Simulation summary

Sc-doped polar orthorhombic ZrO2 (Pca2₁) with Sc on 6.25% of cation sites and charge-compensating vacancies on 1.56% of O sites ((111) layer under equibiaxial strain of +2%, one Zr30Sc2O63 special quasi-random cell, domain-wall-free switching through Pbcm with oxygen displaced across the cation layers) was studied in HSE06 on r²SCAN+rVV10 geometries (remark: not checked against measurements), where its switching barrier equals 174.5 meV per formula unit. Within HSE06-D3(BJ)//r²SCAN+rVV10, the reaction [C2H3O2]* + Ru(cymene)(chd) → [C2H3O2]Ru(cymene)* + chd (Ru(cymene)(chd) = (1,3-cyclohexadiene)(p-cymene)ruthenium) at a full inhibitor layer of acetic acid (bound by AcOH + OH* → C2H3O2* + H2O; 0.7 per nm²) on amorphous SiO2 with a methylated surface, used as a model of SiOCH, having 2.8 Si-CH3 and 1.4 OH per square nanometer (1.45 nm² supercell) (remark: not checked against measurements; from a constrained structure, not a true saddle; one patch of a glass that a learned potential made; the constraint may raise the top; the slab may have a lower form; the true top may be higher) is found to have a transition-state energy (relative to the separated reactants) of 2.50 eV and an activation barrier (from the adsorbed state) of 3.38 eV.